Computed values

Within MACE-MPA-0 (machine-learned potential), TaAsS (P4/nmm) is found to have a formation energy of -0.38 eV per atom.

HfWSi (P-62m) was studied in r²SCAN+rVV10 (remark: doubtful: it includes the strain energy of another functional's geometry), where its formation energy equals -0.56 eV per atom.

tetragonal CsAgC2 (P42/mmc) was studied in DFT-HSE06, where its formation energy equals 0.32 eV per atom.

tetragonal Al8Ge (I4/mmm) was studied in DFT (LDA), where its formation energy equals 0.04 eV per atom.

Within DFT-HSE06, rhombohedral La4Se3 (R-3m) (remark: doubtful: it includes the strain energy of another functional's geometry) is found to have a formation energy of -1.85 eV per atom.

Within DFT-r2SCAN, monoclinic Si5C2Sn3 (Cm) is found to have a formation energy of 0.37 eV per atom.

Sr2Ti2Bi2OF2 (I4/mmm) was studied in DFT-r2SCAN, where its formation energy equals -2.36 eV per atom.

tetragonal CrIn (P4/nmm) was studied in SCAN+rVV10 (remark: not the ground state; doubtful), where its formation energy equals 0.41 eV per atom.

rhombohedral InGaZnO4 (R3m) was studied in MACE-MPA-0+D3(BJ) (machine-learned potential), where its formation energy equals -1.85 eV per atom.

monoclinic Cs2HgTe2 (C2/m) was studied in AM05 (remark: doubtful: it includes the strain energy of another functional's geometry), where its formation energy equals -0.85 eV per atom.

Within DFT-r2SCAN, monoclinic Zr3GeP (Cm) (Cm atomic arrangement with 50% mixed pairs) is found to have a formation energy of -0.96 eV per atom.

Within SG4, LiTaF6 (P42/mcm) is found to have a formation energy of -3.08 eV per atom.

rhombohedral CaLa2HfO6 (R-3) was studied in DFT-HSE06, where its formation energy equals -3.55 eV per atom.

triclinic C14H14Br2N2OZn (P-1) was studied in SevenNet-0 (machine-learned potential) (remark: doubtful: it includes the strain energy of another functional's geometry), where its formation energy equals -0.25 eV per atom.

In experiments on ZnMoO4 (P-1), the formation enthalpy is -1139.7 kJ/mol. Within DFT-PBEsol, tetragonal ZnMoO4 (I41/a) is found to have a formation energy of -1.77 eV per atom.

VHfTaO6 (P42nm) was studied in LAK (remark: doubtful: it includes the strain energy of another functional's geometry), where its formation energy equals -3.37 eV per atom.

YTlB2O6 (R-3) was studied in DFT-r2SCAN, where its formation energy equals -2.57 eV per atom.

cubic PdIn2 (Fm-3m) was studied in PET-OMat-S (machine-learned potential), where its formation energy equals -0.41 eV per atom.

monoclinic SrLaAgZn (Cm) was studied in DFT-r2SCAN, where its formation energy equals -0.24 eV per atom.

trigonal ScAl5B2N8 (P3m1) was studied in WC (remark: doubtful: it includes the strain energy of another functional's geometry), where its formation energy equals -1.39 eV per atom.

Within rMS-RPBEl, rhombohedral SrMg2Au2Al2 (R-3m) is found to have a formation energy of -0.49 eV per atom.

orthorhombic Tl2FeFCl3 (Immm) was studied in DFT-PBEsol (remark: not the ground state), where its formation energy equals -1.11 eV per atom.

Within DFT-r2SCAN, orthorhombic ScRhCoSi2 (F222) is found to have a formation energy of -0.90 eV per atom.

Within DFT-r2SCAN, orthorhombic TiGeO4 (Cmmm) is found to have a formation energy of -2.60 eV per atom.

Within DFT-PBEsol, trigonal ZnIrBr6 (P-3) is found to have a formation energy of -0.54 eV per atom.

Ti5MoRh4 (P4/mmm) was studied in DFT-PBEsol, where its formation energy equals -0.66 eV per atom.

Within MS-PBEl, monoclinic Pt5Ge (C2/m) (remark: doubtful: it includes the strain energy of another functional's geometry) is found to have a formation energy of -0.20 eV per atom.

tetragonal La4In2O (I4/mmm) was studied in DFT (LDA), where its formation energy equals -1.17 eV per atom.

When TiSe (phase not stated) is measured, the formation enthalpy is -222 kJ/mol (298.15 K, provisional value, uncertainty 42 kJ/mol, phase homogeneity range uncertain, calorimetry). hexagonal TiSe (P-6m2) was studied in RPA@r²SCAN (remark: doubtful: it includes the strain energy of another functional's geometry), where its formation energy equals -1.27 eV per atom.

Within DFT-HSE06, orthorhombic MgPb3S3Se (Pmmm) (remark: doubtful: it includes the strain energy of another functional's geometry) is found to have a formation energy of -0.72 eV per atom.

rhombohedral VIn2AlO6 (R3) was studied in DFT-PBEsol, where its formation energy equals -2.11 eV per atom.

Within r²SCAN-L, tetragonal Ta7Ru (I4/mmm) is found to have a formation energy of -0.13 eV per atom.